Calculated properties

According to r²SCAN+rVV10 with HSE06 band edges, Zr(0001) on ThO2(110) (fluorite structure) has an n-type Schottky barrier of 1.96 eV.
At the r²SCAN+rVV10 with HSE06 band edges level, CaF2-type NiSi2(111) on a cubic BP(111)B substrate, coincidence cell 2 (remark: this method failed a lab check: a barrier's change between two metals on one substrate) shows an n-type Schottky barrier of 1.16 eV and a p-type Schottky barrier of 0.791 eV.
According to r²SCAN+rVV10 with HSE06 band edges, orthorhombic Ti3B4(001) on an orthorhombic La4O4Se3(110) substrate (remark: this method failed a lab check: a barrier's change between two metals on one substrate) has an n-type Schottky barrier of 0.203 eV and a p-type Schottky barrier of 2.03 eV.
At the r²SCAN+rVV10 with HSE06 band edges level, the WO3(001)–Rh(001) interface shows an n-type Schottky barrier of 0.294 eV.
At the r²SCAN with hybrid band edges level, a-HfTiO4/GaN (remark: a learned potential made the glass; this method failed a lab check: barrier for electrons) shows a conduction band offset (barrier for electrons) of 1.15 eV.
According to r²SCAN+rVV10 with HSE06 band edges, tetragonal NbPd3(101) on a trigonal Te(10-10) substrate (remark: this method failed a lab check: a barrier's change between two metals on one substrate) has an n-type Schottky barrier of 0.221 eV and a p-type Schottky barrier of 0.190 eV.
At the r²SCAN+rVV10 with HSE06 band edges level, tetragonal NbP(001) on an orthorhombic GeAsSe(001) substrate, coincidence cell 2 (remark: this method failed a lab check: a barrier's change between two metals on one substrate) shows an n-type Schottky barrier of 1.20 eV and a p-type Schottky barrier of 1.07 eV.
According to r²SCAN+rVV10 with HSE06 band edges, Ni(111) on La-ended La2SiO5(010) (X1 oxyorthosilicate structure) has an n-type Schottky barrier of 2.45 eV.
According to r²SCAN+rVV10 with HSE06 band edges, inverse perovskite Ti3InN(100) on a cubic GeTe(100) substrate, coincidence cell 3 (remark: this method failed a lab check: a barrier's change between two metals on one substrate) has an n-type Schottky barrier of 0.211 eV and a p-type Schottky barrier of 0.0703 eV.
According to r²SCAN with hybrid band edges, amorphous Nb0.6Si0.4O2.3 on GaN (remark: a learned potential made the glass; this method failed a lab check: barrier for electrons) has a conduction band offset (barrier for electrons) of 1.08 eV.
At the r²SCAN+rVV10 with HSE06 band edges level, the Sr-terminated SrHfO3(101)–W(110) interface shows an n-type Schottky barrier of 1.55 eV.
According to r²SCAN+rVV10 with HSE06 band edges, Pm-3m HfRu(110) on R-3m RbLuO2(0001) (remark: this method failed a lab check: a barrier's change between two metals on one substrate) has an n-type Schottky barrier of 4.42 eV and a p-type Schottky barrier of 0.745 eV.
According to r²SCAN with hybrid band edges, a-Al0.8Sr0.2O1.4/GaN (remark: a learned potential made the glass; this method failed a lab check: barrier for electrons) has a conduction band offset (barrier for electrons) of 2.35 eV.
At the r²SCAN+rVV10 with HSE06 band edges level, face-centered cubic Au(111) on a cubic InAs(111)A substrate (remark: this method failed a lab check: a barrier's change between two metals on one substrate) shows an n-type Schottky barrier of -0.0707 eV and a p-type Schottky barrier of 0.361 eV. In experiments on Au on InAs, the Schottky barrier for holes is 0.47 eV (interface Fermi level above valence band maximum).
According to r²SCAN+rVV10 with HSE06 band edges, cementite-type Cr3C(010) on a hexagonal CdSe(10-10) substrate (remark: this method failed a lab check: a barrier's change between two metals on one substrate) has an n-type Schottky barrier of -0.241 eV and a p-type Schottky barrier of 1.70 eV.
At the r²SCAN+rVV10 with HSE06 band edges level, cubic SrPd2(100) on a t-HfO2(001) substrate (remark: this method failed a lab check: a barrier's change between two metals on one substrate) shows an n-type Schottky barrier of 1.73 eV and a p-type Schottky barrier of 4.57 eV.